Calculated properties

monoclinic KCdFBrCl (space group #6) (Pm order with 43% unlike pairs) was studied in LC-ωPBE (remark: doubtful: it includes the strain energy of another functional's geometry), where its energy relative to the Pm order with 57% unlike pairs equals 1.065 meV/atom.